We ran HSE06 hybrid DFT on a neutral Mg-on-Sr antisite in Ag2 Mg2 Sn2 Sr1 (R3̄m) (simulation box of 28 atoms) and found that its average DOS within approximately ±0.4 eV of the Fermi level is 0.220 states/eV per atom.
We ran r2SCAN meta-GGA on Au1 Co2 Cu3 Sn6 (P312) and found that its average DOS within approximately ±0.4 eV of the Fermi level is 0.460 states/eV per atom.